Within GGA-PBEsol, Li$_2$GaMnSe$_4$ [P2/m] (collinear AFM, moments changing sign from one (010) plane to the next) is found to have a density of 5.115 g/cm³ and a mean distance to the nearest neighbour of 2.580 Å.

Within r²SCAN, Zr$_4$Fe$_7$Ge$_6$ [Im$\bar{3}$m] (+1.5% equibiaxial strain in (001)) is found to have a magnetic moment of 1.00 μB per atom.

Within PET-OMat-S (machine-learned potential), Cu$_2$FeAl [Fm$\bar{3}$m] (remark: not the ground state) is found to have a shear modulus (Hill average) of 27.89 GPa, a Young's modulus (Hill average) of 77.77 GPa, an elastic constant C11 of 123.4 GPa, an elastic constant C12 of 121.8 GPa, an elastic constant C44 of 89.02 GPa and a Poisson's ratio (Hill average) of 0.394.

Zr$_2$PtPdGa$_2$ [P$\bar{6}$m2] was studied in SevenNet-l3i5 (machine-learned potential), where its shear modulus (Hill average) equals 28.19 GPa, its Young's modulus (Hill average) equals 79.05 GPa, its elastic constant C11 equals 223.3 GPa, its elastic constant C12 equals 154.1 GPa, its elastic constant C13 equals 105.6 GPa and its elastic constant C33 equals 128.6 GPa.